DFT results

With DFT-r2SCAN, we obtain for Ca2MgSe3 (space group Immm, #71) a maximum polar-mode LO frequency ωLO of 285 1/cm. With DFT-r2SCAN, we obtain for KLaTiO4 (space group P4/nmm) a maximum polar-mode LO frequency ωLO of 887 1/cm. With DFT-r2SCAN, we obtain for AgBi4F13 (space group I-4, #82) a maximum polar-mode LO frequency ωLO of 458 1/cm. Calculations on Tl2Cr2O7 (space group P-1, #2) with DFT-r2SCAN yield a maximum polar-mode LO frequency ωLO of 1011 1/cm. With DFT-r2SCAN, we obtain for SnF4 (space group I41/amd, #141) a maximum polar-mode LO frequency ωLO of 597 1/cm. With DFT-r2SCAN, we obtain for Sr3Ga3N5 (space group P-1) a maximum polar-mode LO frequency ωLO of 717 1/cm. With r2SCAN+U and HSE06, we obtain for CoGe(BO3)2 (space group R-3, #148) a maximum polar-mode LO frequency ωLO of 1421 1/cm. With DFT-r2SCAN, we obtain for wurtzite MgS a maximum polar-mode LO frequency ωLO of 436 1/cm. Experiment gives MgS (NaCl type, Fm-3m) a zone-centre LO phonon of 430 cm⁻¹.